## Y4Cr2NbSbO14 (space group No. 12)
r²SCAN+U results
calculated E_gap: 0.81 eV

## (211) ZnAs2 surface (space group No. 98)
r2SCAN results
surface formation energy: 0.54 J m⁻²

## Li3UF6 (space group P21/m)
harmonic phonons (r²SCAN+U, with PBEsol+U's Born charges) results
lowest optical phonon frequency at Γ from r2SCAN+U (negative if imaginary): 36 1/cm
centroid of the r2SCAN+U phonon DOS: 291 1/cm
r2SCAN+U ZPE: 54.0 meV atom⁻¹
upper limit of the r²SCAN+U phonon spectrum: 643 1/cm

## Zn2NiTi3O9 (space group No. 147)
r2SCAN results
bulk elastic modulus: 197 GPa

## (001) NdHf3S6 surface (space group No. 141)
r²SCAN+rVV10 results
electron work function: 4.17 eV

## Sc4Tc2AlSi (space group No. 123)
r2SCAN results
bulk elastic modulus: 122 GPa

## MgSi3P2 (space group No. 119)
r2SCAN results
calculated E_g^dir: 0.29 eV

## NaNiGa2Al4 (space group No. 123)
PBEsol results
electrical resistivity at 300 K: 10.6 uOhm cm

## β-ReO2
PBEsol results
formation enthalpy: -1.58 eV/atom
experiment: formation enthalpy -449 kJ/mol (orthorhombic, 298 K)

## Hg2Al2Sb2TeSe (space group No. 35)
r2SCAN results
magnetic moment per atom: 0.00 μ_B/atom

## InGaGeAs2 (space group Imm2), (010) surface
r²SCAN+rVV10 results
surface formation energy: 0.74 J m⁻²

## CaZn (space group Pm-3m)
PBEsol results
formation enthalpy: -0.21 eV/atom

## Mg2AgB3 (space group No. 166)
r2SCAN results
formation enthalpy: -0.15 eV/atom

## ScMgPt2 (space group No. 225)
r2SCAN results
mean atomic volume: 16.6 Å³ per atom

## YTc3Si2 (space group No. 63)
r²SCAN+rVV10 results
mean atomic volume: 16.5 Å³ per atom

## LiCuO2 (space group R-3m)
r²SCAN+U results
formation enthalpy: -1.25 eV/atom

## KGaSnSi4P2 (space group No. 156), temperature: 300
Boltzmann equation in PET-MAD, on a structure that the potential relaxed and DFT didn't results
mean LTC at 300 K (phonon Boltzmann equation, machine-learned force field): 12.15 W/(m K)
lattice thermal conductivity (LTC) along the highest-LTC direction, MLFF-based BTE, 300 K: 17.11 W/(m K)
lowest principal lattice thermal conductivity (LTC) at 300 K from a phonon BTE calculation with a machine learning potential (MLP): 2.22 W/(m K)
κ_L anisotropy (max/min) at 300 K from the phonon BTE with an ML potential: 7.70
average lattice thermal conductivity without isotope scattering at 300 K from the Boltzmann transport equation with a machine-learned interatomic potential: 13.00 W/(m K)
phonon ⟨Γ/ω⟩ at 300 K (MLIP, BTE): 0.66 %

## YScTe2Se2 (space group No. 14), temperature: 600, bands: hse06, carriers: electrons, doping: 19
strained cells' stresses (r²SCAN) results
longitudinal (P-wave) modulus fed into AMSET: 68 GPa

## YCo2B2 (space group Fddd)
r2SCAN results
maximum zone-center phonon frequency without the nonanalytic correction: 773 1/cm
min. optical phonon freq.: 119 1/cm
RMS phonon frequency: 393 1/cm

## TlCdSbS3 (space group No. 31)
r2SCAN results
mean atomic volume: 29.1 Å³ per atom

## wurtzite GaN (space group P63mc)
strained cells' stresses (r²SCAN) results
longitudinal (P-wave) modulus fed into AMSET: 349 GPa

## Mg2Mn3Mo5N10 (space group No. 160)
r2SCAN results
maximum on-site magnetic moment: 3.95 μB
magnetic polarization J: 0.00 T
energy of the lowest non-ferromagnetic order relative to the ferromagnetic state: -159 meV per magnetic atom

## K2Ge2O3 (space group No. 199)
r²SCAN+rVV10 results
mean atomic volume: 17.9 Å³ per atom

## Cs3CuO2 (space group No. 92)
r²SCAN+U results
ρ: 5.00 g/cm³